Calculated properties

According to DFT-HSE06, trigonal Se<sub>4</sub>Te<sub>2</sub>VW<sub>2</sub> (#156) has a theoretical band-gap energy of 0.37 eV. According to DFT-r2SCAN, orthorhombic Ni<sub>3</sub>SnY<sub>4</sub> (#25) has a free-carrier plasma frequency of 2.88 eV, a root-mean-square Fermi velocity of 2.94 ×10⁵ m/s, a product of electrical resistivity ρ and carrier mean free path λ of 19.9 ×10⁻¹⁶ Ω m², a minimum plasma frequency of 1.63 eV, a maximum plasma frequency of 3.40 eV and a resistivity × MFP along the best axis of 14.8 ×10⁻¹⁶ Ω m². According to DFT-r2SCAN, La2NiIr2 (Immm) has a mean La Bader volume of 20.9 Å^3, a mean Ni Bader volume of 16.1 Å^3 and a mean Ir Bader volume of 23.6 Å^3. At the r²SCAN+rVV10 level, rhombohedral Sb<sub>4</sub>Te<sub>3</sub> (#166) shows a shear modulus of 22.2 GPa, an E-modulus of 54.7 GPa, a Poisson's ratio of 0.23, a density of 6.41 g/cc, a K of 30.3 GPa and a universal anisotropy factor A<sub>U</sub> of 3.0. According to DFT-r2SCAN, orthorhombic O<sub>4</sub>SeSiY<sub>2</sub> (#57) has an elastic modulus c<sub>44</sub> of 60.4 GPa, an elastic modulus c<sub>55</sub> of 54.6 GPa and an elastic modulus c<sub>66</sub> of 70.5 GPa. At the DFT-HSE06 level, Mg2ScCr3S8 (R-3m) shows a theoretical band-gap energy of 2.63 eV. At the r²SCAN shifted to the HSE06 gap level, tetragonal AgBiOSe (#129) shows a theoretical absorption onset energy minus bandgap of 0.29 eV, a direct absorption onset at α = 10 μm⁻¹ of 2.22 eV, an optical absorption coefficient for vertical transitions at a wavelength of 589 nm of 5.1 per μm and an ideal solar cell efficiency for a 0.5 μm thick absorber with direct absorption only of 23.6 %. According to DFT-r2SCAN, monoclinic Al<sub>11</sub>LaRh (#12) has an E<sub>f</sub> of -0.34 eV per atom.